DFT results

Task: estimate the r2SCAN result for a pair made of interstitial N and an Al monovacancy (N_i–V_Al) in Al3Ta (I4/mmm, tetragonal) (empty 2b Al site, TiAl3-type (D0_22) structure) (remark: not checked against measurements).
Answer: formation energy relative to that of N's most stable site (extreme Al-rich limit, where a native defect costs no energy) 2.39 eV, formation energy relative to that of N's most stable site (extreme Ta-rich limit, where a native defect costs no energy) 0.17 eV and formation energy relative to that of N's most stable site (chemical potentials midway between their two extremes) 0.75 eV

Q: What does r2SCAN give for interstitial N in LaSi2 (I41/amd) (remark: not checked against measurements)?
A: The formation energy relative to that of N's most stable site (extreme La-rich limit, where a native defect costs no energy) is 0.54 eV.

Task: estimate the PBEsol result for interstitial N next to a vacancy of Nb in Al3Nb (I4/mmm) (D022 structure) (remark: not checked against measurements).
Answer: formation energy relative to that of N's most stable site (extreme Al-rich limit, where a native defect costs no energy) 0.00 eV, formation energy relative to that of N's most stable site (extreme Nb-rich limit, where a native defect costs no energy) 1.91 eV and formation energy relative to that of N's most stable site (chemical potentials midway between their two extremes) 0.37 eV

Q: What does r2SCAN give for interstitial N next to a vacancy of Al in Al6Re (Cmcm) (vacancy on the 8g Al site, in a hole beside the vacant site) (remark: not checked against measurements)?
A: The formation energy relative to that of N's most stable site (extreme Al-rich limit, where a native defect costs no energy) is 2.37 eV, the formation energy relative to that of N's most stable site (extreme Re-rich limit, where a native defect costs no energy) is 1.86 eV and the formation energy relative to that of N's most stable site (chemical potentials midway between their two extremes) is 2.08 eV.